tetragonal DyGeMn2Si (I4mm), fixed LaMn2GeSi cell | PBEsol+U (remark: doubtful: the run may have ended in a false, metastable or unconverged electronic or spin state) | density of states within about 0.2 eV of the Fermi level: 1.382 states/eV per atom | spin polarisation near the Fermi level: -67.98 % | largest spin moment on one atom: 4.463 μB
tetragonal C4HfMo2V (P4/mmm) | r²SCAN | density of states within about 0.2 eV of the Fermi level: 0.459 states/eV per atom
tetragonal Cu2Ge4NbV (P4mm) | GGA-PBEsol | density of states within about 0.2 eV of the Fermi level: 0.307 states/eV per atom | shear modulus (Hill average): 85.82 GPa | Young's modulus (Hill average): 216.9 GPa | elastic constant C11: 249.2 GPa | elastic constant C12: 123.7 GPa | elastic constant C13: 99.84 GPa
hexagonal MoNbRu4 (P-6m2) | HSE | density of states within about 0.2 eV of the Fermi level: 0.267 states/eV per atom
tetragonal CaNbP (P4/nmm), fixed CaZrP cell | HSE | density of states within about 0.2 eV of the Fermi level: 0.690 states/eV per atom
LaScPt2Zn (I-4m2), +3% biaxial strain in the (001) plane, other dimensions held | DFT-LDA | density of states within about 0.2 eV of the Fermi level: 0.775 states/eV per atom
orthorhombic Pd2Re (Cmcm), fixed ReNi2 cell | r2SCAN+SOC | density of states within about 0.2 eV of the Fermi level: 0.549 states/eV per atom
rhombohedral Ca2LaP2 (R-3m) | TM | density of states within about 0.2 eV of the Fermi level: 0.331 states/eV per atom
orthorhombic CGe3Si2 (Imm2), (001) in-plane biaxial strain of -0.5% | DFT-LDA | density of states within about 0.2 eV of the Fermi level: 0.044 states/eV per atom
hexagonal Ag3B (P6322), fixed Pd3B cell | optB88-vdW | density of states within about 0.2 eV of the Fermi level: 0.176 states/eV per atom
orthorhombic Mo4PtRh3 (Cmm2) | DFT-LDA | density of states within about 0.2 eV of the Fermi level: 0.632 states/eV per atom
orthorhombic PtY (Cmcm) | GGA-PBEsol | density of states within about 0.2 eV of the Fermi level: 0.689 states/eV per atom | mean Fermi velocity: 4.710 10⁵ m/s | Drude plasma energy (mean over directions): 4.986 eV | resistivity times mean free path, ρλ (mean over directions): 11.44 10⁻¹⁶ Ω m²
PtCu3 (Cmmm) | GGA-PBEsol | density of states within about 0.2 eV of the Fermi level: 0.342 states/eV per atom | mean Fermi velocity: 6.837 10⁵ m/s | shear modulus (Hill average): 68.24 GPa | Young's modulus (Hill average): 183.5 GPa | Poisson's ratio (Hill average): 0.344 | longitudinal speed of sound in a polycrystal: 4.726 km/s
hexagonal Cu4Ga2Zr3 (P-62m) | HISS | density of states within about 0.2 eV of the Fermi level: 0.312 states/eV per atom
hexagonal GaP (P-6m2) | TASK | density of states within about 0.2 eV of the Fermi level: 0.322 states/eV per atom | mean Fermi velocity: 12.09 10⁵ m/s
hexagonal AgHfZn4 (P6/mmm) | DFT-LDA | density of states within about 0.2 eV of the Fermi level: 0.382 states/eV per atom
tetragonal Cu2GaRh (P4/mmm), uniaxial ε_[110] = +3%, ε_⊥ = 0 | HSE | density of states within about 0.2 eV of the Fermi level: 0.174 states/eV per atom | mean Fermi velocity: 8.214 10⁵ m/s | energy relative to the unstrained cell: 10.38 meV/atom | uniaxial stress, positive in tension: 8.189 GPa
yuanjiangite (AuSn), -0.5% uniaxial strain parallel to [0001] | MS2 | density of states within about 0.2 eV of the Fermi level: 0.322 states/eV per atom | mean Fermi velocity: 11.66 10⁵ m/s | energy relative to the unstrained cell: 0.193 meV/atom | uniaxial stress, positive in tension: -0.808 GPa
Ti2Ru2CN (Imm2) | r²SCAN | density of states within about 0.2 eV of the Fermi level: 0.572 states/eV per atom | Drude plasma energy (mean over directions): 3.747 eV | resistivity times mean free path, ρλ (mean over directions): 11.72 10⁻¹⁶ Ω m²
tetragonal FeMn2Zn (P4/mmm) | PBEsol+SOC | density of states within about 0.2 eV of the Fermi level: 0.795 states/eV per atom | largest spin moment on one atom: 2.240 μB | largest orbital moment on one atom, in size: 0.028 μB
hexagonal LiLuZn (P-62m) | AM05 | density of states within about 0.2 eV of the Fermi level: 0.820 states/eV per atom
hexagonal B2SeSnV4 (P-6m2), fixed V4SnC2Se cell | r²SCAN | density of states within about 0.2 eV of the Fermi level: 0.549 states/eV per atom
cubic NiRhV6 (Pm-3) | GGA-PBEsol | density of states within about 0.2 eV of the Fermi level: 1.013 states/eV per atom | shear modulus (Hill average): 106.6 GPa | Young's modulus (Hill average): 276.5 GPa | elastic constant C11: 411.3 GPa | elastic constant C12: 134.7 GPa | elastic constant C44: 89.47 GPa
black phosphorus (P), shear strain of +3% between the [100] and [001] directions | LDA (VWN) | density of states within about 0.2 eV of the Fermi level: 0.046 states/eV per atom
tetragonal CuPb5Y (P4/mmm) | vdW-DF-C09 | density of states within about 0.2 eV of the Fermi level: 0.461 states/eV per atom
MgIr3 (Imm2), at 12 GPa | PBEsol+SOC | density of states within about 0.2 eV of the Fermi level: 0.491 states/eV per atom | mean Fermi velocity: 5.043 10⁵ m/s
orthorhombic Au2TaTi3 (Amm2) | r²SCAN | density of states within about 0.2 eV of the Fermi level: 0.935 states/eV per atom
trigonal GeSn (P-3m1), under 1 GPa | GGA-PBEsol | density of states within about 0.2 eV of the Fermi level: 0.242 states/eV per atom | mean Fermi velocity: 4.615 10⁵ m/s | Drude plasma energy (mean over directions): 2.765 eV | Drude plasma energy (in the basal plane): 3.053 eV | Drude plasma energy (along c): 2.074 eV | resistivity times mean free path, ρλ (mean over directions): 38.40 10⁻¹⁶ Ω m²
rhombohedral Cr3Hf2Mn (R-3m) | AM05 | density of states within about 0.2 eV of the Fermi level: 0.710 states/eV per atom
trigonal Ge2S2SeTe (P3m1) | DFT-LDA | density of states within about 0.2 eV of the Fermi level: 0.433 states/eV per atom
hexagonal N2TaY (P63/mmc) | MS-B86bl | density of states within about 0.2 eV of the Fermi level: 0.026 states/eV per atom
rhombohedral SiSn7 (R3m), (11-20) in-plane biaxial strain of +0.75% | HSE | density of states within about 0.2 eV of the Fermi level: 0.031 states/eV per atom | energy relative to the unstrained cell: 1.138 meV/atom | mean in-plane stress, positive in tension: 0.734 GPa